Y₅Si₂ [C2/c]
functional: DFT (r2SCAN)
E_f: -0.57 eV per atom

YPtCrO5 [I4/mmm]
functional: r2SCAN+U
net spin moment: 0.00 μ_B/atom

ZrVZn [R3m]
functional: DFT (r2SCAN)
ρ: 6.81 g/cm^3
decomposition energy ΔEd (compound minus competing phases): 43 meV per atom
crystal binding energy relative to isolated atoms: 4.12 eV per atom
D(EF): 0.84 per eV per atom

Ag₂Bi₂O₃ [P4/nmm]
functional: r2SCAN+rVV10
ρ: 9.15 g/cm^3
decomposition energy ΔEd (compound minus competing phases): 264 meV per atom
crystal binding energy relative to isolated atoms: 3.55 eV per atom
D(EF): 0.10 per eV per atom

MnFeHfN₃ [Pm]
functional: DFT (r2SCAN)
net spin moment: 0.00 μ_B/atom

Cs₂PbFeI₅F [Cm]
functional: r2SCAN+U
net spin moment: 0.00 μ_B/atom

Ba4BiSbTe [I212121], light: sun, lifetime: 1, gap: HSE06, bands: semilocal
functional: HSE06, with r2SCAN's spin-orbit correction
computed absorber band gap in the cell: 1.15 eV

Rb₅S₃F [P4/ncc]
functional: r2SCAN+rVV10
net spin moment: 0.00 μ_B/atom

ZrVSbO₇ [P2₁/m]
functional: r2SCAN+rVV10
V/N: 14.3 Å³/atom

La₂ZrO₅ [R3̄m]
functional: DFT (r2SCAN)
computed band gap: 3.04 eV

La₃Hf₄N₃ [P3]
functional: DFT (r2SCAN)
V/N: 20.3 Å³/atom

Sc₆SbO₁₂(213̄1) surface [R3̄]
functional: DFT (r2SCAN)
ionization energy: 6.41 eV

Gd₂TaO₅ [P2₁/c]
functional: DFT (r2SCAN)
highest magnetic moment on any atom: 6.84 Bohr magnetons
saturation magnetization: 0.00 T
energy of the lowest non-ferromagnetic order relative to the ferromagnetic state: -44 meV per magnetic atom

Al₂VO₄ [I4̄2d]
functional: r2SCAN+U
highest magnetic moment on any atom: 2.11 Bohr magnetons
saturation magnetization: 0.00 T
energy of the lowest non-ferromagnetic order relative to the ferromagnetic state: -315 meV per magnetic atom

K₂SiO₃ [Cmcm]
functional: DFT (r2SCAN)
net spin moment: 0.00 μ_B/atom

AgBS2 [I-42d]
functional: DFT (r2SCAN)
shear modulus: 26 GPa
E: 73 GPa